Q: What does GGA-PBEsol give for La<sub>2</sub>Rh<sub>2</sub>Pd [Immm]?
A: The Debye temperature from elastic constants is 177.5 K.